Simulation summary

| Compound | Functional | Remark | Young's modulus [GPa] | Mean coordination | Mean bond length [Å] | Formation energy [eV/atom] | Pressure [GPa] |
|---|---|---|---|---|---|---|---|
| amorphous Si53N26H13O8 at 2.185 g/cm³ | r2SCAN+rVV10 | a learned potential made the glass | 98.134 | 3.484 | 1.970 | -0.678 | -1.635 |